| Compound | Symmetry | Case | Theory | Remark | Result |
|---|---|---|---|---|---|
| LaBiO4 | P21/c | Ge substituting for Bi (GeBi), substituted fraction x = 1/4 | HSE06 hybrid DFT | - | calculated gap between filled and empty levels 2.283 eV; net spin moment of the cell 1 μB; largest spin moment on one atom 0.782 μB |
| γ-germanium selenide | P63mc | Au substituting for Ge (AuGe) (site 1 of 2), substituted fraction x = 1/16 | MS0 | - | calculated gap between filled and empty levels 0.000 eV |
| ordered GaAs0.5Sb0.5 | P1 | Sn substituting for As (SnAs) (site 2 of 2), substituted fraction x = 1/8 | DFT-LDA | - | calculated gap between filled and empty levels 0.000 eV |
| Ba2OsHO6 | Cm | Rb substituting for Ba (RbBa), substituted fraction x = 1/10 | HSE12s | not the ground state | calculated gap between filled and empty levels 1.369 eV; net spin moment of the cell 4 μB; largest spin moment on one atom 0.469 μB |
| InAlAsSb | P3m1 | - | optB88-vdW | - | calculated gap between filled and empty levels 0.000 eV |
| chalcopyrite CuInSe2 | I-42d | Be substituting for Cu, 25% Be | DFT-LDA | - | calculated gap between filled and empty levels 0.000 eV |
| AgCdAlTe3 | Cm | Sn substituting for Al (SnAl), substituted fraction x = 1/6 | r2SCAN+rVV10 | doubtful: a missing or small moment may come from starting with too little spin, or none | calculated gap between filled and empty levels 0.000 eV |
| stannite-type Cu2HgGeTe4 | - | Tl substituting for Hg (TlHg), substituted fraction x = 1/4 | HSE06 hybrid DFT | - | calculated gap between filled and empty levels 0.000 eV |
| ordered GaAs0.25Sb0.75 | P-4m2 | neutral Sb-on-Ga antisite (SbGa) (next to 2 As and 2 Sb), simulation box of 32 atoms | DFT-LDA | - | calculated gap between filled and empty levels 0.000 eV |
| K3ReH6 | Fm-3m | - | HSE06 hybrid DFT | - | calculated gap between filled and empty levels 1.475 eV; largest spin moment on one atom 0.735 μB |
| tiemannite (mercury selenide) | - | Co substituting for Hg (CoHg), 12.5% Co substitution | HSE06 hybrid DFT | - | calculated gap between filled and empty levels 0.138 eV; net spin moment of the cell 3 μB; largest spin moment on one atom 2.635 μB |
| PbGe2Br6 | R-3m | neutral Li in an interstitial position (Li_i), simulation box of 36 atoms | DFT-LDA | - | calculated gap between filled and empty levels 0.000 eV |